DFT results

N adsorbate on a stepped Ru(10-15) slab, most favorable site of the most weakly adsorbed atom at a surface coverage of 9.9 N atoms per nm² (10 per supercell), the rest left on the surface | rev-vdW-DF2 (remark: metastable, as a structure with two adatoms bonded lies lower) | N vib. freq. (fixed host, min. of 3 modes) 458 cm⁻¹ | N local vibrational mode (LVM) frequency, middle of three, host frozen 526 cm⁻¹ | highest of three vibrational eigenfrequencies with only the N atom free to move 549 cm⁻¹
ZrHfO4 in No. 7, Ga dopant on a Hf site paired with a Ta dopant on a Hf site, polar orthorhombic phase, Hf and Zr in alternate (001) planes, charge +1, spin 1/2, about C1 symmetry, nucleus: O with 2 Zr at 2.04 to 2.15 Å and 1 Hf at 2.14 Å, 2.83 Å from the atom with the most spin | r2SCAN on HSE06 geometries (remark: a lower, rearranged state exists) | quadrupolar coupling constant χ of oxygen-17 1.97 MHz | net spin within the atom's Voronoi cell 0.016 electrons
surface-hydroxylated bixbyite-structured In2O3(111) bearing 3.4 bridge-bonded OH per nm², surface O atom (bonded to 3 In, and to Sn of the adsorbate; 0.6 Å below the adsorbate-free surface's top heavy atom) beside the adsorbed product of the step O-Sn(NMe2)3* + H2O → O-Sn(NMe2)2(OH)* + HNMe2 (earlier: Sn(NMe2)4 binds at O-H and loses NMe2 as HNMe2), θ = 0.56 nm⁻² | r2SCAN ΔSCF on r2SCAN+rVV10 geometries (remark: its lab check passed, but had no case like this; the product may have lower forms) | O 1s BE (vs. E_vac of the adsorbate-free surface, one-point calibration to experiment) 533.97 eV | O 1s relative binding energy (substrate line set to zero) 0.10 eV | initial-state contribution to the O 1s core-level shift relative to the substrate peak 0.10 eV | final-state component of the O 1s CLS (referenced to the substrate line) 0.00 eV
Ge_B-doped cubic BN (F-43m) at 1.56% B-site occupancy (1.3×10^21 cm^-3), regularly spaced neutral dopants, constrained to the pristine r2SCAN cell, no SO coupling | TASK on r2SCAN geometries (remark: not checked against measurements) | VBM energy of the doped crystal relative to the pristine VBM, after alignment at the host cores -0.037 eV | valence-band-edge spectral weight after doping 99 % | Ge character at the top of the valence band 0.3 % | shift of the conduction band minimum on doping, referenced to the host atomic cores -0.153 eV | unfolded weight at the conduction band edge E_c 98 % | germanium character of the conduction band edge 6.2 %
amorphous indium-gallium oxide (2:1 In:Ga), Ga atom (with a share of the trapped electrons; neighbours O at 1.82, 1.86, 1.92 and 1.94 Å; nearest metal In at 3.01 Å; 1.99 Å from the defect) at an O vacancy (charge 0; the missing O was bonded to 1 In and 2 Ga; nearest metals Ga at 1.7 Å, Ga at 2.0 Å, In at 2.4 Å, In at 2.9 Å and Ga at 3.7 Å) | DFT-r2SCAN (remark: such values missed their lab check; a learned potential made the glass; it may ionize in a larger cell) | C_Q(⁷¹Ga) 14.5 MHz | electric-field-gradient (EFG) asymmetry η 0.81
amorphous Al2O3 between TaN(001) electrodes, O atom (bonded to 3 Al at 1.81 to 1.99 Å and 1 Ta at 2.19 Å; 2.0 Å into the amorphous Al2O3 from the electrode's outer plane) in a stack | LAK ΔSCF on r2SCAN geometries (remark: atoms' shifts narrowly missed their lab check; one small model of the interface; the stack has a lower, rebuilt form; the oxide's binding energies are probably too high) | O 1s core-electron binding energy (CEBE) from the Fermi level, with one-line calibration to experiment 532.36 eV
a 4-atom Mg cluster on α-cristobalite SiO2(101) with 2.4 OSiMe3 and 2.4 OH per nm², lowest form found, unreacted with the surface | HSE06+D3(BJ)//r2SCAN+rVV10 (remark: the same calculation in r2SCAN+rVV10 missed its lab check) | average energy per atom needed to remove all atoms of the cluster from the surface to vacuum as free atoms 0.49 eV
aqueous OH⁻ cleaving the Si-Si bond of SiH2(NH2)-SiH3 (silicon-rich nitride, cluster model), 3 additional explicit water molecules, 1 M etchant, associative mechanism | r2SCAN-D4/SMD//B3LYP-D4 (remark: this method missed its lab check) | free energy of the product complex with respect to the isolated reactants at 25 °C -92.8 kJ mol⁻¹
iridium(111) carrying a quarter monolayer of oxygen in fcc hollows, (2×2), gain peak (mostly the C-C stretch of CH bonded to two C and Pt; the lower in wavenumber of 2 such) in the infrared difference spectrum (after less before, reacting groups only, field normal to the surface, 20 cm-1 line width) of the step Pt(MeCp)Me3 → C9H15Pt* + H* (Pt(MeCp)Me3 dissociates at a C-H bond of the ring's methyl), cell area 1.0 nm² | r2SCAN+rVV10 (remark: not checked against measurements; the product may have lower forms) | infrared intensity per cell of a single line as high as the gain peak 10 km/mol
[Zr(H3SiO4)(OH)2(H2O)3]+ (solvent: water), distorted octahedral, singlet, ligand bound by 1 O, protonated at O ×3; ligand, in any protonation state: silicate | B3LYP-D4/C-PCM with no outer waters | oxygen–hydrogen bond length for the most positive hydrogen 0.971 Å | zero-point energy correction 377.9 kJ mol⁻¹ | coordination number of zirconium 6
monoclinic ZrO2 in No. 14, C dopant on an O site paired with a Si dopant on a Zr site, charge -1, spin 1/2, on the O site with 4 Zr at a mean 2.21 Å, about C1 symmetry, nucleus: Zr with 6 O at 2.03 to 2.35 Å and 1 C at 2.35 Å, 2.35 Å from the atom with the most spin | DFT-HSE06 (remark: this charge is never the stable one) | quadrupolar coupling constant of ⁹¹Zr -34.8 MHz | EFG asymmetry (V_xx − V_yy)/V_zz 0.78 | net spin within the atom's Voronoi cell 0.021 electrons | integrated s spin density inside the atomic PAW sphere 0.001 electrons | site-projected net spin of p character (PAW sphere) 0.001 electrons | d-orbital spin population in the atom's PAW sphere 0.007 electrons
amorphous gallium-zinc oxide (5:1 Ga:Zn), Ga atom (bonded to 4 O; 3.67 Å from the defect) at an O vacancy (charge 0; the missing O was bonded to 3 Ga; nearest metals Ga at 1.5 Å, Ga at 1.6 Å, Ga at 2.1 Å, Ga at 3.6 Å and Ga at 3.7 Å) | LAK on r2SCAN geometries (remark: such values missed their lab check; a learned potential made the glass) | C_Q(⁷¹Ga) 24.9 MHz
adsorbate-free Co (0001) facet, C atom (bonded to 2 O and C, and to Co of the surface) of intact adsorbed CF3COOH, θ = 1.19 nm⁻² | r2SCAN ΔSCF on r2SCAN+rVV10 geometries (remark: not checked against measurements) | C 1s CLS (reference: C bonded to 2 O and C in CF3COOH gas, adsorbate-free surface WF added) -5.05 eV | C 1s core-level shift in the initial-state approximation (referenced to C bonded to 2 O and C in gas-phase CF3COOH, with the pre-adsorption work function added) -0.67 eV | screening contribution to the C 1s binding energy shift with respect to C bound to 2 O and C in gaseous CF3COOH (adsorbate-free surface work function added) -4.38 eV
Sr/Ge co-doped rocksalt AlN with 8.33% Sr and 8.33% Ge on the cation sites, relaxed lattice parameters and positions (zero stress), one Al40Sr4Ge4N48 SQS, no configurational averaging | DFT (LDA) (remark: the same calculation in r2SCAN+rVV10 missed its lab check) | total energy relative to the wurtzite structure 351.2 meV per formula unit
Hf0.5Zr0.5O2 in the polar orthorhombic Pca2_1 structure with Gd replacing 6.25% and Ti replacing 3.12% of the cations, charge-balanced by vacancies on 1.56% of the O sites, relaxed lattice parameters and positions (zero stress), one Zr15Hf14Gd2TiO63 SQS, no configurational averaging | DFT-PBEsol (remark: not checked against measurements; uncertain, as one strain is very soft) | Hill-averaged bulk modulus 207 GPa | VRH shear modulus 96 GPa
amorphous indium-gallium oxide (1:2 In:Ga), O atom (of a hydroxyl; neighbours Ga at 1.96 Å (which has 5 O), In at 2.17 Å (4 O); H at 0.978 Å; 0.98 Å from the defect) at interstitial H (charge -1; as a hydroxyl; nearest metals Ga at 2.4 Å, In at 2.8 Å, Ga at 2.9 Å, Ga at 3.1 Å and Ga at 3.4 Å) | HSE06 ΔSCF on r2SCAN geometries (remark: a learned potential made the glass; metals trap two of the electrons, and in HSE06 such forms are almost never as stable as charge +1; without the cell's charged background, about 0.2 eV higher per unit of positive charge) | core-electron binding energy shift ΔCEBE of O 1s from the O mean in the defect-free film 0.76 eV
surface reaction Co(CH2CHCH2)(CO)3(a) → Co(CH2CHCH)(CO)3(a) + H(a) on the Si termination of CoSi2(111) in the presence of 16.1 preadsorbed Si atoms per nm², surface cell area 1.49 nm² | rev-vdW-DF2 (remark: this method missed its lab check on clean surfaces' barriers; the barrier may be too low, as DFT didn't follow the whole path; it binds differently on the clean surface) | transition-state energy relative to that on the clean surface, both referenced to the gas phase 0.20 eV
amorphous indium-zinc oxide (1:3 In:Zn), In atom (bonded to 5 O; to 6 O without the defect; 2.38 Å from the defect) at an O vacancy (charge +2; the missing O was bonded to 1 In and 4 Zn; nearest metals Zn at 2.0 Å, Zn at 2.1 Å, Zn at 2.3 Å, In at 2.4 Å and Zn at 3.0 Å) | LAK on r2SCAN geometries (remark: such values missed their lab check, which had only other elements; a learned potential made the glass; includes a lasting rearrangement of the glass; the sign means little, as η is near 1) | ¹¹⁵In NMR quadrupolar coupling parameter C_Q 111 MHz
hexagonal GeO2, interstitial W atom | DFT-HSE06 (remark: a lower state may be missing; a charge may not be stable; this method missed its lab check on levels) | peak photon energy emitted if electron capture by the +3 charge state is radiative 1.57 eV
amorphous indium-gallium oxide (3:1 In:Ga), O atom (bonded to 3 In; 3.89 Å from the defect) at interstitial H (charge -1; as H on metal; nearest metals In at 1.8 Å, In at 1.9 Å, In at 2.9 Å, In at 3.2 Å and In at 3.3 Å) | DFT-r2SCAN (remark: not checked against measurements; a learned potential made the glass; usually not the lowest form at this charge; without the cell's charged background, about 0.2 eV higher per unit of positive charge; with the core hole its sign may differ) | initial-state oxygen 1s core-electron binding energy minus its mean value in the film without defects -0.81 eV | ΔE_B(O 1s, initial state) with respect to the same site in the defect-free cell -0.07 eV
amorphous multicomponent oxide with In, Ga and Zn cations in a mole ratio of 2:3:1, O atom (bonded to 1 In, 2 Ga and 1 Zn; 3.04 Å from the defect) at an O vacancy holding one H (charge +1; as H on metal; the missing O was bonded to 1 In, 1 Ga and 2 Zn; nearest metals Zn at 1.9 Å, Zn at 2.0 Å, Ga at 2.1 Å, In at 2.4 Å and In at 3.3 Å) | LAK on r2SCAN geometries (remark: such values missed their lab check; a learned potential made the glass) | ¹⁷O quadrupolar coupling constant C_Q 2.51 MHz
Ge in No. 227, 90° Shockley partial dislocation with an Ti interstitial, Burgers vector 1/6⟨112⟩, line along ⟨110⟩, glide plane (111), core structure: glide set, with the double-period reconstruction, one defect per 16.1 Å of line | HSE06 on r2SCAN geometries (remark: the same calculation in r2SCAN missed its lab check in Si; an electronic state is unsure) | E_b to the dislocation (E_b > 0 attractive), E_F − E_VBM = 0.04 eV 0.35 eV | E_b to the dislocation (E_b > 0 attractive), E_F − E_VBM = 0.61 eV 0.99 eV
decomposition of CH3CH(CH3)OH* to CH3CH(CH3)O* + H* over Rh(111) in the presence of coadsorbed cyclopentadienyl (Cp) at 1.9 nm⁻², surface cell area 1.57 nm² | harmonic transition-state theory on rev-vdW-DF2 (remark: this method missed its lab check on clean surfaces' barriers; may be too fast, as any rise to the separated fragments isn't counted) | base-10 logarithm of the forward reaction rate constant in s⁻¹ at 200 °C 8.6 | base-10 logarithm of the forward reaction rate constant in s⁻¹ at 300 °C 9.3 | base-10 logarithm of the forward reaction rate constant in s⁻¹ at 400 °C 9.8
W in No. 229, ordered alloy with manganese at a site fraction x = 1/16 on the tungsten sublattice, neutral W15Mn supercell, space group Pm-3m, uniaxial tension along [100], transverse stresses relaxed | DFT-r2SCAN | [010] lateral strain at a longitudinal tensile strain of 15% -4.5 % | [010] lateral strain at a longitudinal tensile strain of 17.5% -5.4 % | [010] lateral strain at a longitudinal tensile strain of 20% -6.5 %